Computed values

VCl3, 2D form
functional: HSEsol
largest spin moment on one atom: 1.879 μB